Computed values

* NaTlMn2I8 [P-3, no. 147]: r2SCAN+U+rVV10 Mn atomic magnetic moment μ(Mn) 4.36 μ_B